HSE06 on r2SCAN geometries gives a Zn atom (bonded to 4 O; 3.12 Å from the defect) at an O vacancy holding two H (charge 0; as two H on metals; the missing O was bonded to 1 In, 1 Ga and 2 Zn; nearest metals Ga at 1.9 Å, Zn at 2.1 Å, Zn at 3.1 Å, In at 3.3 Å and In at 3.4 Å) in amorphous InGaZnO4 (cooled at 270 K/ps) (remark: such values missed their lab check; a learned potential made the glass; includes a lasting rearrangement of the glass) a ⁶⁷Zn quadrupolar coupling constant C_Q of -28.2 MHz.